Formula, Space group, Functional, Result
Y10Sb3Te3, No. 189, r²SCAN+rVV10, partial DOS of Y 4d states at EF per eV and Y atom 0.63; partial DOS of Sb 5s states at EF per eV and Sb atom 0.004; partial DOS of Sb 5p states at EF per eV and Sb atom 0.071; partial DOS of Te 5s states at EF per eV and Te atom 0.005; partial DOS of Te 5p states at EF per eV and Te atom 0.061
ordered Ga0.5Al0.5Bi, No. 122, r²SCAN+rVV10, D(EF) with spin-orbit interaction 0.03 per eV per atom